Computed values

Compound  Space group  Case  Functional  Remark  E$_{form}$ [eV per atom]
NiCu$_{2}$Al  P3m1  -  MACE-MPA-0 (machine-learned potential)  -  -0.11
ordered BiSbSe0.5S0.5Te2  -  2D form  r²SCAN+rVV10  -  -0.22
Li2TaNbO6  Amm2  -  MACE-MPA-0 (machine-learned potential)  -  -2.62
SrPbZrTiO$_{6}$  I$\bar{4}$  -  revPBE  doubtful: it includes the strain energy of another functional's geometry  -2.72